{"compound": "dinickel germanide", "space_group": "P-62m", "system": "neutral vacancy on the Ni sublattice (12-fold site), Ge-rich case, periodic cell with 27 atoms", "method": "HSE06", "remark": "doubtful: it includes the strain energy of another functional's geometry", "ΔEf [eV]": 0.3}
{"compound": "SrY2Al9", "space_group": "R-3m", "system": "neutral Sr vacancy, 48-atom cell, from the pure elements", "method": "PBEsol", "ΔEf [eV]": 2.1}
{"compound": "Th7Te12", "space_group": "P-6", "system": "neutral C interstitial, 38-atom cell, Te-rich", "method": "r²SCAN", "ΔEf [eV]": 0.2}
{"compound": "ZrPdSi", "space_group": "Pnma", "system": "neutral vacancy on the Si sublattice, 24-atom cell, chemical potentials of the pure elements", "method": "r²SCAN", "ΔEf [eV]": 3.5}
{"compound": "Sr5Si2As", "space_group": "I4/mcm", "system": "neutral Sr vacancy (8-fold site), 32-atom cell, from the pure elements", "method": "r²SCAN+SOC", "remark": "doubtful: it includes the strain energy of another functional's geometry", "ΔEf [eV]": 1.3}
{"compound": "Sr3TiFe2O9", "space_group": "P-3m1", "system": "neutral vacancy on the Sr sublattice (site 1 of 2), 45-atom cell, chemical potentials of the pure elements", "method": "r²SCAN", "ΔEf [eV]": 8.9}
{"compound": "In8P7As", "space_group": "Amm2", "system": "neutral In vacancy (site 2 of 6), 32-atom cell, from the pure elements", "method": "r²SCAN", "ΔEf [eV]": 4.7}
{"compound": "Y2PtGa8", "space_group": "P4/mmm", "system": "neutral vacancy on the Ga sublattice (site 3 of 3), 33-atom cell, chemical potentials of the pure elements", "method": "SevenNet-l3i5 (machine-learned potential)", "ΔEf [eV]": 0.5}
{"compound": "ordered In0.5Al0.5P0.5Sb0.5", "space_group": "R3m", "system": "neutral vacancy on the P sublattice (next to 3 Al and 1 In), 32-atom cell, chemical potentials of the pure elements", "method": "r²SCAN+D3(BJ)-ATM", "remark": "doubtful", "ΔEf [eV]": 2.1}
{"compound": "MoRuIrO6", "space_group": "P3m1", "system": "neutral H interstitial, 36-atom cell, chemical potentials of the pure elements", "method": "r²SCAN", "remark": "doubtful", "ΔEf [eV]": 0.8}
{"compound": "ordered W0.5Mo0.5P1.25As0.75", "space_group": "Cm", "system": "neutral vacancy on the P sublattice (next to 2 Mo, 1 P and 2 W), 36-atom cell, chemical potentials of the pure elements", "method": "r²SCAN", "ΔEf [eV]": 3.7}
{"compound": "Ti4N", "space_group": "Cmmm", "system": "neutral vacancy on the Ti sublattice (15-fold site), Ti-rich case, periodic cell with 30 atoms", "method": "LDA", "remark": "doubtful: it includes the strain energy of another functional's geometry", "ΔEf [eV]": 4.2}
{"compound": "V8W5", "space_group": "R-3m", "system": "neutral vacancy on the vanadium sublattice (14-fold site), V-rich case, periodic cell with 52 atoms", "method": "PBEsol", "ΔEf [eV]": 2.7}
{"compound": "SrPt2GaGe", "space_group": "P4/nmm", "system": "neutral vacancy on the Sr sublattice, 30-atom cell, chemical potentials of the pure elements", "method": "r²SCAN", "ΔEf [eV]": 3.6}
{"compound": "W4Cr5", "space_group": "I4/mmm", "system": "neutral O interstitial, Cr-rich case, periodic cell with 27 atoms", "method": "TM", "remark": "doubtful: it includes the strain energy of another functional's geometry", "ΔEf [eV]": 1.5}
{"compound": "PdSn2", "space_group": "Fm-3m", "system": "neutral vacancy on the Sn sublattice, Pd-rich case, periodic cell with 24 atoms", "method": "r²SCAN+rVV10", "ΔEf [eV]": 0.5}
{"compound": "RbLiSiF6", "space_group": "P312", "system": "neutral O interstitial, 27-atom cell, chemical potentials of the pure elements", "method": "r²SCAN", "ΔEf [eV]": 2.6}
{"compound": "TiSi3O8", "space_group": "P3", "system": "neutral interstitial Si, 36-atom cell, chemical potentials of the pure elements", "method": "PBEsol", "ΔEf [eV]": 3.2}
{"compound": "MgZrGa6", "space_group": "P4/mmm", "system": "neutral Mg on the Ga site (site 1 of 2), 32-atom cell, chemical potentials of the pure elements", "method": "MACE-MPA-0 (machine-learned potential)", "ΔEf [eV]": 0.0}
{"compound": "ScTiPd6", "space_group": "P4/mmm", "system": "neutral vacancy on the Pd sublattice (next to 8 Pd and 4 Ti), 32-atom cell, chemical potentials of the pure elements", "method": "optB88-vdW", "remark": "doubtful: it includes the strain energy of another functional's geometry", "ΔEf [eV]": 1.8}
{"compound": "Hf3RuCu2", "space_group": "P4/mmm", "system": "neutral Ru on the Cu site, 24-atom cell, chemical potentials of the pure elements", "method": "SG4", "remark": "doubtful: it includes the strain energy of another functional's geometry", "ΔEf [eV]": -1.4}
{"compound": "K3Mn2O8", "space_group": "R-3m", "system": "neutral vacancy on the O sublattice (5-fold site), 26-atom cell, chemical potentials of the pure elements", "method": "PBEsol", "ΔEf [eV]": 1.8}
{"compound": "Hf2NiCu3Ga2", "space_group": "P3m1", "system": "neutral vacancy on the Ga sublattice (next to 6 Cu), 32-atom cell, chemical potentials of the pure elements", "method": "rev-vdW-DF2", "remark": "doubtful: it includes the strain energy of another functional's geometry", "ΔEf [eV]": 2.3}
{"compound": "Cs5HF4", "space_group": "I4/m", "system": "neutral Cs interstitial, 30-atom cell, from the pure elements", "method": "r²SCAN-L", "remark": "doubtful: it includes the strain energy of another functional's geometry", "ΔEf [eV]": 3.5}
{"compound": "SrAuAs", "space_group": "P-6m2", "system": "neutral interstitial As, 36-atom cell, chemical potentials of the pure elements", "method": "r²SCAN", "remark": "doubtful", "ΔEf [eV]": 1.7}
{"compound": "ordered InP0.75As0.125Sb0.125", "space_group": "Amm2", "system": "neutral vacancy on the In sublattice (next to 4 P), 32-atom cell, chemical potentials of the pure elements", "method": "PBEsol", "ΔEf [eV]": 4.0}
{"compound": "RaB2PbO6", "space_group": "R-3", "system": "neutral Cu interstitial, 30-atom cell, chemical potentials of the pure elements", "method": "r²SCAN", "ΔEf [eV]": 1.5}
{"compound": "Ag3BiTe4", "space_group": "C2/m", "system": "neutral Bi on the Ag site (site 2 of 2), 24-atom cell, chemical potentials of the pure elements", "method": "PET-OMat-S (machine-learned potential)", "ΔEf [eV]": -0.2}
{"compound": "Y3Si4", "space_group": "Cmcm", "system": "neutral interstitial Y, Si-rich case, periodic cell with 28 atoms", "method": "PBEsol", "ΔEf [eV]": 4.7}
{"compound": "AgNi2GaF8", "space_group": "Cmmm", "system": "neutral F vacancy (4-fold site), 24-atom cell, from the pure elements", "method": "HSE06", "remark": "doubtful: it includes the strain energy of another functional's geometry", "ΔEf [eV]": 3.7}
{"compound": "VZn3Ga3", "space_group": "R-3m", "system": "neutral V-on-Zn antisite, 28-atom cell, from the pure elements", "method": "PBEsol", "ΔEf [eV]": 1.0}
{"compound": "TiSi4C5", "space_group": "Imm2", "system": "neutral Si-on-Ti antisite, 50-atom cell, from the pure elements", "method": "HSE06", "ΔEf [eV]": -0.6}